At the r²SCAN level, MnRh2Cu (space group P4/mmm, tetragonal) shows an interband ε_2 at 3 eV of 18 and an interband ε_2 at 5 eV of 5.8.
At the r²SCAN level, YbRhAl (space group Pnma, orthorhombic) shows an interband ε_2 at 0.5 eV of 87, an interband ε_2 at 0.75 eV of 68, an interband ε_2 at 1 eV of 36, an interband ε_2 at 1.25 eV of 34, an interband ε_2 at 1.5 eV of 26 and an interband ε_2 at 2 eV of 17.